DFT results

Task: estimate the HSE06//r2SCAN+rVV10 result for the reaction N(surface) + 3/2 Cl2(g) → 3 Cl(surface) + 1/2 N2(g) on rearranged form of bare β-Si3N4(0001), after replacing 2.7 N per nm² by 3 Cl each (1.50 nm² cell) (remark: not checked against measurements; a rebuilt layer, which a real surface needn't reach; its edge-sharing tetrahedra may be unusually reactive).
Answer: cumulative average reaction energy up to this coverage, starting from zero -6.77 eV

Q: What does rev-vdW-DF2//r2SCAN+rVV10 give for the reaction O(surface) + Cl2(g) → 2 Cl(surface) + 1/2 O2(g) on initially bare bixbyite In2O3(111), after replacing 5.1 O per nm² by 2 Cl each (1.78 nm² cell) (remark: not checked against measurements; a rebuilt layer, which a real surface needn't reach)?
A: The cumulative average reaction energy up to this coverage, starting from zero is -1.00 eV.

Q: What does RPBE ΔSCF on r2SCAN+rVV10 geometries give for a surface O atom (bonded to 3 Mo, and to Mo of the adsorbate; 0.1 Å above the adsorbate-free surface's top heavy atom) beside reacted Mo(C6H6)2 (split into C6H6Mo (on Mo and O) and C6H6 (with no bond to the surface)) on Mo(110) with half a monolayer of O adsorbed at three-fold hollows in a (2×1) pattern (surface concentration Γ = 0.89 nm⁻²) (remark: its lab check passed, but had no case like this; other products may be lower)?
A: The oxygen 1s electron binding energy below the Fermi level after calibration against a single experimental peak is 530.80 eV.

Q: What does DFT-LDA give for Y-substituted wurtzite GaN (8.33% cation-site substitution) ((0001) monodomain film, in-plane biaxial strain +3%, a single quasi-random Ga44Y4N48 configuration) (remark: not checked against measurements)?
A: The piezoelectric tensor component e33 is 1.60 C/m2, the piezoelectric tensor component e31 is -0.27 C/m2, the piezoelectric tensor component e15 is -0.17 C/m2 and the effective thin-film piezoelectric coefficient e31,f is -0.80 C/m2.

Q: What does r2SCAN-D4//ωB97X-D3(BJ) give for the gas-phase ion-pair formation e⁻ + SiCl2(C2H4) → SiCl2⁻ + C2H4⁺ + e⁻ (remark: not checked against measurements)?
A: The thermodynamic threshold (T = 0 K) is 9.99 eV.

Q: What does DFT (r2SCAN) give for an O atom (bonded to 1 In and 2 Zn; to 2 In and 2 Zn without the defect; 2.57 Å from the defect) at an O vacancy (charge +2; the missing O was bonded to 2 In and 1 Ga; nearest metals In at 2.5 Å, In at 2.6 Å, Ga at 2.6 Å, Ga at 3.2 Å and Zn at 3.2 Å) in InGaZnO4 (amorphous, quench rate = 3 K/ps) (remark: not checked against measurements; a learned potential made the glass; without the cell's charged background, about 0.2 eV higher per unit of positive charge; with the core hole its sign may differ)?
A: The O 1s binding energy shift without final-state effects, relative to the O average in the defect-free film is 0.13 eV and the ΔEB(O 1s, initial state) with respect to the same site in the defect-free cell is 0.07 eV.

Q: What does scalar-relativistic PBE0 give for the Sr–Te pair (neutral atoms, isolated) (spin-polarized (unrestricted), lowest state found) (remark: unlike r2SCAN's)?
A: The Nα − Nβ at R = 0.45 Å is 2.

Task: estimate the r2SCAN+rVV10 result for the reaction O-H* + O-Zr(NMe2)3* → (O)2Zr(NMe2)2* + HNMe2 (later ligand exchange; following O-H* + Zr(NMe2)4 → O-Zr(NMe2)3* + HNMe2; the grafted Zr is bonded to one O and two OH of the surface) on hydroxylated α-Al2O3(0001) surface (15.3 bridging OH nm⁻²) (surface cell area 1.37 nm²).
Answer: transition-state interatomic distance of the H–N bond made in the reaction 1.45 Å, TS bond length of the O–H bond that is cleaved 1.11 Å, TS bond length of the Zr–N bond that is cleaved 2.30 Å and lower bound on the size of the imaginary frequency along the reaction coordinate at the TS 264 cm-1